{"formula": "Nb6AlGaC2", "sg": "Amm2, no. 38", "case": "under biaxial strain of +3% in the (010) plane", "xc": "r2SCAN", "length of lattice vector a [Å]": 8.721, "lattice parameter b [Å]": 3.164, "lattice constant c [Å]": 11.13, "D_calc [g/cm^3]": 7.330, "average nearest-neighbor distance [Å]": 2.307, "distance from niobium to the closest atom in its first coordination shell [Å]": 2.189}